DFT results

compound & space group & method & EFG tensor eigenvalue V$_{zz}$ for Rb [×10²¹ V/m²] & asymmetry parameter η of the Rb EFG tensor & size of the Rb NMR quadrupolar coupling C$_{Q}$ [MHz] & highest zero-field quadrupole resonance frequency of the Rb nuclei [MHz] & EFG tensor eigenvalue V$_{zz}$ for Pb [×10²¹ V/m²] & asymmetry parameter η of the Pb EFG tensor \\
\hline
RbPbPdF6 & Imma & r2SCAN meta-GGA & -2.51 & 0.97 & 8.09 & 4.64 & -23.2 & 0.15 \\